Calculated properties

We ran GFN1-xTB (tight binding) on Ge3Si (R-3m, rhombohedral) (remark: doubtful: the gap is so narrow that the bands may be crossed or inverted) and found that its theoretical smallest direct gap is 0.625 eV.

We ran HSEsol on ScGaN2 (P3m1, trigonal) and found that its theoretical smallest direct gap is 3.255 eV.

When Ag2SeBr6 (Fm-3m) is calculated with HSE06@PBE, the theoretical smallest direct gap is 2.040 eV.

As measured, unstrained C (diamond, Fd-3m) has a smallest direct gap of 7.02 eV (single crystal, 295 K, type IIb, optical). When C (Fd-3m, cubic) (uniaxial strain ε = +1.5% along [001]) is calculated with GW (G0W0@PBE), the theoretical smallest direct gap is 7.202 eV.